{"formula": "amorphous InGaZnO4", "case": "Ga atom (bonded to 4 O; 2.66 Å from the defect) at interstitial H (charge +1; as a hydroxyl; nearest metals In at 2.4 Å, Zn at 2.5 Å, Zn at 2.6 Å, In at 2.6 Å and Ga at 2.7 Å)", "xc": "HSE06 on r2SCAN geometries", "remark": "such values missed their lab check; a learned potential made the glass", "⁷¹Ga NMR quadrupolar coupling parameter C_Q [MHz]": -11.0}